Crystal  Space group  Method  Density of states within about 0.4 eV of the Fermi level [states/eV per atom]
ZnNaK2F6  I4/m, no. 87  SG4  0.620